formula & symmetry & functional & result \\
\hline
LiSn$_{2}$As$_{3}$ (lithium tin arsenide) & Cc, monoclinic & r²SCAN+rVV10 & energy above hull 4 meV/atom; cohesive energy 3.21 eV/atom; density 4.91 g/cm³; formation energy with spin-orbit coupling -0.256 eV/atom \\
Pd$_{2}$As (palladium arsenide) & P$\bar{6}$2m, hexagonal & r2SCAN & states at the Fermi level per eV per atom of its element (Pd 4d) 0.40; states at the Fermi level per eV per atom of its element (As 4s) 0.13; states at the Fermi level per eV per atom of its element (As 4p) 0.54 \\